mercury zinc telluride (HgZn$_2$Te$_3$) (Cc, No. 9), point defect Cu$_{Zn}$ (site 2 of 2), 1/12 substitution by r2SCAN meta-GGA → substitution energy E$_{sub}$ 1.26 eV
Cd$_2$OSe (100) surface (Cmc2$_1$, No. 36), 9.3 Å slab by r2SCAN meta-GGA → EA 4.63 eV